{"formula": "rhombohedral SrCr4Se8", "sg": "R-3m", "case": "FM", "xc": "DFT (PBEsol)", "enthalpy of formation [eV atom⁻¹]": -0.68}
{"formula": "tetragonal Sc5Ag4Cd", "sg": "P4/mmm", "xc": "OFR2", "enthalpy of formation [eV atom⁻¹]": -0.28}
{"formula": "tetragonal Ta8GaP3", "sg": "P422", "xc": "HSE06 hybrid DFT", "remark": "doubtful: it includes the strain energy of another functional's geometry", "enthalpy of formation [eV atom⁻¹]": -0.67}
{"formula": "tetragonal YRh2GaSn", "sg": "P4/nmm", "xc": "AM05", "remark": "doubtful: it includes the strain energy of another functional's geometry", "enthalpy of formation [eV atom⁻¹]": -0.72}
{"formula": "cubic NbRu2Zn", "sg": "Fm-3m", "xc": "vdW-DF2", "enthalpy of formation [eV atom⁻¹]": -0.26}
{"formula": "monoclinic Pd3Cu7", "sg": "C2/m", "xc": "vdW-DF3-opt1", "remark": "doubtful: it includes the strain energy of another functional's geometry", "enthalpy of formation [eV atom⁻¹]": -0.10}
{"formula": "trigonal Li7Ni2", "sg": "P-31m", "xc": "MACE-MPA-0 (machine-learned potential)", "enthalpy of formation [eV atom⁻¹]": 0.07}
{"formula": "monoclinic Sc3Se2S2", "sg": "C2/m", "xc": "DFT (PBEsol)", "enthalpy of formation [eV atom⁻¹]": -1.84}
{"formula": "CoNi2Ag3In6", "sg": "Pm", "xc": "SevenNet-0 (machine-learned potential)", "enthalpy of formation [eV atom⁻¹]": -0.02}
{"formula": "InTe2", "sg": "P63/mmc", "xc": "MS-B86bl", "remark": "doubtful: it includes the strain energy of another functional's geometry", "enthalpy of formation [eV atom⁻¹]": -0.04}
{"formula": "tetragonal Zr4Hf5Ti3V4", "sg": "I4mm", "xc": "r2SCAN meta-GGA", "remark": "doubtful: it includes the strain energy of another functional's geometry", "enthalpy of formation [eV atom⁻¹]": 0.15}
{"formula": "monoclinic CrAu5", "sg": "C2/m", "xc": "optB88-vdW", "enthalpy of formation [eV atom⁻¹]": 0.04}